First-principles data

LAK gives a free-standing 2D crystal of PtZnO<sub>2</sub> (space group P4/nmm) (1-layer) an effective mass of electrons of 0.20 mₑ.
PBEsol predicts that B<sub>3</sub>P<sub>2</sub>As (space group I-4m2) has an effective mass of electrons of 0.32 mₑ.
revTPSS gives RbNaS<sub>3</sub> (space group Cmc2<sub>1</sub>) an effective mass of electrons of 0.61 mₑ.
PBE gives TiSiN2O (space group Cm) an effective mass of electrons of 1.85 mₑ.
PBE+D4 predicts that AgAu3As4O12 (space group C2) has an effective mass of electrons of 0.73 mₑ.
rev-vdW-DF2 gives a free-standing 2D crystal of alpha-Hg<sub>2</sub>MoO<sub>4</sub> (space group C2/c) (1-layer) an effective mass of electrons of 0.49 mₑ.
WC predicts that Zr<sub>3</sub>SnC<sub>4</sub> (space group P-43m) has an effective mass of electrons of 0.30 mₑ.
PBE gives a free-standing 2D crystal of Cr<sub>2</sub>ICl<sub>2</sub>Br<sub>3</sub> (remark: doubtful) an effective mass of electrons of 4.38 mₑ.
r2SCAN predicts that Na4SiGeS6 (space group Cm) has an effective mass of electrons of 1.40 mₑ.
PBE predicts that LuScGe<sub>2</sub>O<sub>7</sub> (space group C2) has an effective mass of electrons of 0.46 mₑ.
PBE+D3 predicts that CdInAlO<sub>4</sub> (space group R3m) has an effective mass of electrons of 0.22 mₑ.
r2SCAN gives Ag2AlGaTe4 (space group I-4) an effective mass of electrons of 0.11 mₑ.
PBEsol gives Al<sub>4</sub>PSbAs<sub>2</sub> (space group I-4) (remark: doubtful) an effective mass of electrons of 0.28 mₑ.
GFN1-xTB (tight binding) predicts that B<sub>12</sub>P<sub>6</sub>As<sub>3</sub>Bi<sub>2</sub>Sb (space group Pm) has an effective mass of electrons of 0.54 mₑ.
r2SCAN predicts that Sn<sub>2</sub>PbO<sub>4</sub> (space group P4<sub>2</sub>/mbc) has an effective mass of electrons of 0.28 mₑ.
GLLB-SC predicts that a sheet of CaH2O2 (space group P-3m1) (2 layers) has an effective mass of electrons of 0.63 mₑ.